r2SCAN+rVV10 predicts that SrCl₆F₂ [P1̄, triclinic] has a formation enthalpy of -1.5 eV/atom.
DFT (r2SCAN) gives K3Sr2RuO6 [C2/m] a maximum integrated spin magnetization within an atomic sphere of 1.67 μ_B.
DFT (r2SCAN) predicts that Mg₆ZrBi [Amm2, orthorhombic] has an ωp of 2.30 eV, an rms band velocity at the Fermi level of 3.58 ×10⁵ m/s, a figure of merit ρ0λ of 36.4 ×10⁻¹⁶ Ω m², a minimum plasma frequency of 1.88 eV, an ωp,max of 2.52 eV and a ρλ product along the best axis of 31.2 ×10⁻¹⁶ Ω m².
r2SCAN+U predicts that Ta₃W(PO₄)₆ [R3, rhombohedral] has a DOS effective mass md* of the conduction band of 6.4 m_e, an effective density of states in the conduction band at 300 K of 4e+20 cm^-3, an energy distance to the next-lowest conduction band with the same spin orientation of 0.00 eV, an opposite-spin CB edge relative to the overall CB minimum of 0.02 eV, a hole DOS mass mdh of 17 m_e and a Nv at 300 K of 1.8e+21 cm^-3.